First-principles data

| Crystal | System | Theory | Remark | Result |
|---|---|---|---|---|
| the reaction Ru(C2H5)Cp(CO)2* → Ru(CH3CH)Cp(CO)2* + H* on Ru(0001) precovered with 10.1 O per nm² | 1.59 nm² cell | harmonic transition-state theory on rev-vdW-DF2 | this method missed its lab check on clean surfaces' barriers; the barrier may be too high, as the path starts above the reactants' lowest state; may be too fast, as any rise to the separated fragments isn't counted | log10 of the forward rate constant in s⁻¹ (200 °C) 0.5; log10 of the forward rate constant in s⁻¹ (300 °C) 2.6; log10 of the forward rate constant in s⁻¹ (400 °C) 4.1 |
| reaction Rh(cod)(Cp)* + O* → Rh(cyclo[CH2CH2CHCHCH2CHCHCH])(Cp)* + OH* on Rh(111) precovered with 7.6 O per nm² | 1.57 nm² cell, cod: 1,5-cyclooctadiene | harmonic transition-state theory on rev-vdW-DF2 | this method missed its lab check on clean surfaces' barriers; the layer rearranges into a higher form than its reference, and a lower one may exist; the layer has a lower arrangement that the search missed; the search may have missed a lower arrangement of the layer; may be too fast, as any rise to the separated fragments isn't counted | log10 of the forward rate constant in s⁻¹ (200 °C, per site at unit coverages) 5.0; log10 of the forward rate constant in s⁻¹ (300 °C, per site at unit coverages) 6.5; log10 of the forward rate constant in s⁻¹ (400 °C, per site at unit coverages) 7.6 |
| loss of one H atom from adsorbed CCHCHCHCC to the Ir(100) surface, leaving CCCHCHCC* and H* | - | harmonic transition-state theory on rev-vdW-DF2 | this method missed its lab check on barriers | log10 of the forward rate constant in s⁻¹ (200 °C) 8.9; log10 of the forward rate constant in s⁻¹ (300 °C) 9.7; log10 of the forward rate constant in s⁻¹ (400 °C) 10.2; log10 of the backward rate constant in s⁻¹ (300 °C, per site at unit coverages) 5.6 |